| Compound | Case | Theory | Remark | Mean length of the stretching bonds [Å] |
|---|---|---|---|---|
| a-Si<sub>3</sub>N<sub>4</sub> surface model with NH<sub>2</sub> and NH terminations (areal densities of 4.3 and 4.3 nm⁻², respectively) | band of the symmetric C-H stretch of CH3 bonded to N (mixed with the C-H stretch of CH3 bonded to N; the lower in wavenumber of 2 such; 4 modes per cell) at the reacting site after the step N-H* + Hf(NMe2)4 → N-Hf(NMe2)3* + HNMe2, A<sub>cell</sub> = 1.2 nm² | DFT (PBEsol) | one small patch, and a learned potential made the glass; the product may have lower forms | 1.114 |